Calculated properties

Task: estimate the r2SCAN+rVV10 result for the reaction [C6H4FN]H* + Hf(NMe2)4 → [C6H4FN]Hf(NMe2)3* + HNMe2 (Hf(NMe2)4 = tetrakis(dimethylamido)hafnium) at a full inhibitor layer of FC6H4NH2 (bound by FC6H4NH2 + OH* → C6H5NF* + H2O; 3.3 per nm²), less one molecule per cell, on non-crystalline HfO₂ with 6.7 surface OH groups per square nanometer (A = 1.19 nm² per cell) (remark: not checked against measurements; one patch of a glass that a learned potential made; other bonds change too).
Answer: reaction energy with the products still adsorbed, referenced to the separated reactants -1.33 eV and ΔE, separated reactants → separated products -0.93 eV

Q: What does rev-vdW-DF2//r2SCAN+rVV10 give for the reaction N-H* + MoF6 → N-MoF5* + HF on TiN(111) fully covered by NH groups sitting where the next N atoms would be (A = 0.93 nm² per cell) (remark: not checked against measurements)?
A: The reaction energy with the products still adsorbed, referenced to the separated reactants is -1.52 eV, the ΔE, separated reactants → separated products is -0.99 eV and the desorption energy E_des of the gas-phase product is 0.52 eV.

Q: What does rev-vdW-DF2//r2SCAN+rVV10 give for the reaction O-[C10H23Si]* + MoO2Cl2 → O-MoOCl2(O[C10H23Si])* at a full inhibitor layer of (dimethylamino)dimethyl(octyl)silane (bound by SiMe2(nOct)(NMe2) + H* → SiC10H23* + C2H7N; 2.8 per nm²) on non-crystalline SiO₂ with 4.1 surface OH groups per square nanometer (A = 1.45 nm² per cell) (remark: not checked against measurements; one patch of a glass that a learned potential made; the slab has a lower form)?
A: The reaction energy with the products still adsorbed, referenced to the separated reactants is 0.04 eV.

Q: What does rev-vdW-DF2//r2SCAN+rVV10 give for the reaction [C4H7O]* + MoF6 → F* + [C4H7O]MoF5* at a full inhibitor layer of butanal (bound by butanal → C4H7O* + ½ H2; 4.0 per nm²) on bare tungsten(110) (A = 1.48 nm² per cell) (remark: not checked against measurements)?
A: The reaction energy with the products still adsorbed, referenced to the separated reactants is -1.04 eV.